{"formula": "cubic RhPtAl₂", "sg": "Fm-3m", "xc": "r2SCAN", "ρ [g/cm3]": 10.59, "mean nearest-neighbor separation [Å]": 2.617, "lattice constant a [Å]": 6.043, "mean distance d_avg of the 8 nearest atoms from the Pt site [Å]": 2.617}
{"formula": "trigonal YSc₄GaN₆", "sg": "P3m1", "xc": "HSE06", "ρ [g/cm3]": 5.091, "mean nearest-neighbor separation [Å]": 2.240, "lattice constant a [Å]": 3.203, "lattice constant c [Å]": 15.51, "mean distance d_avg of the 6 nearest atoms from the Ga site [Å]": 2.187}
{"formula": "tetragonal CsLaSi₂O₆", "sg": "P4/mmm", "xc": "r2SCAN", "ρ [g/cm3]": 6.490, "mean nearest-neighbor separation [Å]": 2.029, "lattice constant a [Å]": 3.834, "lattice constant c [Å]": 7.380, "mean distance d_avg of the 6 nearest atoms from the Si site [Å]": 1.901}
{"formula": "monoclinic Hg₂PbBi₅", "sg": "Cm", "xc": "PBEsol", "ρ [g/cm3]": 11.77, "mean nearest-neighbor separation [Å]": 3.117, "lattice constant a [Å]": 9.712, "length of lattice vector b [Å]": 8.877, "lattice constant c [Å]": 6.905, "conventional unit cell angle β [°]": 128.4}
{"formula": "SrB2O3F2", "sg": "P31m", "xc": "r2SCAN+rVV10", "ρ [g/cm3]": 4.179, "mean nearest-neighbor separation [Å]": 1.607, "lattice constant a [Å]": 4.446, "lattice constant c [Å]": 4.531, "mean distance d_avg of the 3 nearest atoms from the Sr site [Å]": 2.561}
{"formula": "rhombohedral CdZrF₆", "sg": "R-3", "xc": "PBEsol", "ρ [g/cm3]": 3.543}
{"formula": "WPtS2Se2", "sg": "Cm", "xc": "r2SCAN+D3(BJ)", "ρ [g/cm3]": 8.231, "mean nearest-neighbor separation [Å]": 2.406, "lattice constant a [Å]": 13.09, "length of lattice vector b [Å]": 3.393, "lattice constant c [Å]": 6.102, "conventional unit cell angle β [°]": 116.5}
{"formula": "Y8Se3", "sg": "R-3m", "xc": "r2SCAN+rVV10", "ρ [g/cm3]": 4.943, "mean nearest-neighbor separation [Å]": 3.116, "lattice constant a [Å]": 3.831, "lattice constant c [Å]": 75.17, "mean radius of the first coordination shell around the yttrium site [Å]": 3.225}
{"formula": "IrRhZnAl", "sg": "P4222", "xc": "r2SCAN", "ρ [g/cm3]": 12.07, "mean nearest-neighbor separation [Å]": 2.578, "lattice constant a [Å]": 5.977, "lattice constant c [Å]": 5.970}
{"formula": "tetragonal Ti₄CoGa₃", "sg": "P4/mmm", "xc": "r2SCAN", "ρ [g/cm3]": 6.455, "mean nearest-neighbor separation [Å]": 2.702, "lattice constant a [Å]": 2.786, "lattice constant c [Å]": 15.23, "mean distance d_avg of the 14 nearest atoms from the Ga site [Å]": 2.946}
{"formula": "tetragonal Lu₂FeO₄", "sg": "I4/mmm", "xc": "PBEsol", "ρ [g/cm3]": 9.888, "mean nearest-neighbor separation [Å]": 1.989, "lattice constant a [Å]": 3.645, "lattice constant c [Å]": 11.88, "mean distance d_avg of the 9 nearest atoms from the Lu site [Å]": 2.495}
{"formula": "orthorhombic RuNb₂Cr₂N₅", "sg": "Imm2", "xc": "PBEsol", "ρ [g/cm3]": 8.043, "mean nearest-neighbor separation [Å]": 2.073, "lattice constant a [Å]": 3.044, "length of lattice vector b [Å]": 4.183, "lattice constant c [Å]": 14.95, "mean distance d_avg of the 6 nearest atoms from the Ru site [Å]": 2.134}
{"formula": "In5N3As2", "sg": "R3m", "xc": "PBEsol", "ρ [g/cm3]": 6.391, "mean nearest-neighbor separation [Å]": 2.282, "lattice constant a [Å]": 3.780, "lattice constant c [Å]": 48.24, "mean radius of the first coordination shell around the indium site [Å]": 2.313}
{"formula": "trigonal GaAlNAs", "sg": "P3m1", "xc": "r2SCAN", "ρ [g/cm3]": 4.653, "mean nearest-neighbor separation [Å]": 2.059, "lattice constant a [Å]": 3.586, "lattice constant c [Å]": 5.948, "mean distance d_avg of the 4 nearest atoms from the As site [Å]": 2.362}
{"formula": "orthorhombic IrPtCu₂Al₂", "sg": "Fmm2", "xc": "r2SCAN", "ρ [g/cm3]": 10.93, "mean nearest-neighbor separation [Å]": 2.452, "lattice constant a [Å]": 5.197, "length of lattice vector b [Å]": 9.179, "lattice constant c [Å]": 7.242, "mean distance d_avg of the 9 nearest atoms from the Ir site [Å]": 2.653}
{"formula": "LaRhPtSi2", "sg": "P4/nmm", "xc": "r2SCAN", "ρ [g/cm3]": 9.158, "mean nearest-neighbor separation [Å]": 2.603, "lattice constant a [Å]": 4.231, "lattice constant c [Å]": 9.988, "mean distance d_avg of the 4 nearest atoms from the Rh site [Å]": 2.447}
{"formula": "tetragonal ZnPb₄SSe₄", "sg": "I4/m", "xc": "r2SCAN", "ρ [g/cm3]": 7.649, "mean nearest-neighbor separation [Å]": 2.752, "lattice constant a [Å]": 9.386, "lattice constant c [Å]": 6.123, "mean distance d_avg of the 6 nearest atoms from the Zn site [Å]": 2.779}
{"formula": "Ag2AlGaGeO6", "sg": "C2", "xc": "r2SCAN", "ρ [g/cm3]": 5.905, "mean nearest-neighbor separation [Å]": 1.946, "lattice constant a [Å]": 5.014, "length of lattice vector b [Å]": 8.711, "lattice constant c [Å]": 6.348, "conventional unit cell angle β [°]": 102.6}
{"formula": "cubic SnHg₃S₄", "sg": "P-43m", "xc": "HSE06", "ρ [g/cm3]": 6.334, "mean nearest-neighbor separation [Å]": 2.605, "lattice constant a [Å]": 6.060, "mean distance d_avg of the 4 nearest atoms from the Sn site [Å]": 2.755}
{"formula": "tetragonal NbSnAs", "sg": "P4/nmm", "xc": "r2SCAN", "ρ [g/cm3]": 7.947, "mean nearest-neighbor separation [Å]": 2.716, "lattice constant a [Å]": 3.836, "lattice constant c [Å]": 8.135, "mean distance d_avg of the 8 nearest atoms from the Sn site [Å]": 2.836}
{"formula": "hexagonal Hf₃Zr₃CoBi₂", "sg": "P-62m", "xc": "r2SCAN", "ρ [g/cm3]": 10.99, "mean nearest-neighbor separation [Å]": 2.824, "lattice constant a [Å]": 7.843, "lattice constant c [Å]": 3.647, "mean distance d_avg of the 6 nearest atoms from the Co site [Å]": 2.573}
{"formula": "NpOs2Si2", "sg": "I4/mmm", "xc": "PBEsol", "ρ [g/cm3]": 13.78, "mean nearest-neighbor separation [Å]": 2.536, "lattice constant a [Å]": 4.109, "lattice constant c [Å]": 9.620, "mean distance d_avg of the 4 nearest atoms from the Os site [Å]": 2.384}
{"formula": "Ni2SSe", "sg": "P42/mcm", "xc": "r2SCAN", "ρ [g/cm3]": 5.575, "mean nearest-neighbor separation [Å]": 2.221}
{"formula": "hexagonal BaSrNH", "sg": "P6₃mc", "xc": "r2SCAN", "ρ [g/cm3]": 4.471, "mean nearest-neighbor separation [Å]": 2.525, "lattice constant a [Å]": 4.496, "lattice constant c [Å]": 10.18, "mean distance d_avg of the 5 nearest atoms from the Sr site [Å]": 2.577}
{"formula": "cubic PuRh₃", "sg": "Pm-3m", "xc": "PBEsol", "ρ [g/cm3]": 15.09, "mean nearest-neighbor separation [Å]": 2.781, "lattice constant a [Å]": 3.933, "mean distance d_avg of the 12 nearest atoms from the Rh site [Å]": 2.781, "measured": "a = 4.008 Å (AuCu3 type)"}
{"formula": "hexagonal HfScZn₄", "sg": "P6₃mc", "xc": "r2SCAN", "ρ [g/cm3]": 8.253, "mean nearest-neighbor separation [Å]": 2.687, "lattice constant a [Å]": 5.198, "lattice constant c [Å]": 8.340, "mean distance d_avg of the 16 nearest atoms from the Hf site [Å]": 3.059}
{"formula": "monoclinic SnCdSeTe", "sg": "P2₁/m", "xc": "rev-vdW-DF2", "ρ [g/cm3]": 6.292, "mean nearest-neighbor separation [Å]": 2.830, "lattice constant a [Å]": 4.492, "length of lattice vector b [Å]": 4.459, "lattice constant c [Å]": 11.53, "conventional unit cell angle β [°]": 90.11}
{"formula": "tetragonal Ta₅Cr₃", "sg": "P4/mmm", "xc": "r2SCAN", "ρ [g/cm3]": 14.19, "mean nearest-neighbor separation [Å]": 2.659, "lattice constant a [Å]": 3.117, "lattice constant c [Å]": 12.78, "mean distance d_avg of the 8 nearest atoms from the Cr site [Å]": 2.671}
{"formula": "rhombohedral Zr₅Al₂Si₃", "sg": "R-3m", "xc": "r2SCAN", "ρ [g/cm3]": 4.717, "mean nearest-neighbor separation [Å]": 2.705, "lattice constant a [Å]": 3.701, "lattice constant c [Å]": 52.92, "mean distance d_avg of the 6 nearest atoms from the Si site [Å]": 2.652}
{"formula": "tetragonal Cd₂PbSiBi₄", "sg": "I-42m", "xc": "r2SCAN", "ρ [g/cm3]": 7.336, "mean nearest-neighbor separation [Å]": 2.793, "lattice constant a [Å]": 6.648, "lattice constant c [Å]": 13.28, "mean distance d_avg of the 4 nearest atoms from the Bi site [Å]": 2.883}
{"formula": "rhombohedral Nb₅Cr₂", "sg": "R-3m", "xc": "r2SCAN", "ρ [g/cm3]": 8.389, "mean nearest-neighbor separation [Å]": 2.647, "lattice constant a [Å]": 4.492, "lattice constant c [Å]": 19.32, "mean distance d_avg of the 8 nearest atoms from the Cr site [Å]": 2.708}
{"formula": "Hf2Mn3Ni", "sg": "R-3m", "xc": "PBEsol", "ρ [g/cm3]": 12.01, "mean nearest-neighbor separation [Å]": 2.525, "lattice constant a [Å]": 4.727, "lattice constant c [Å]": 12.44, "mean distance d_avg of the 6 nearest atoms from the Ni site [Å]": 2.482}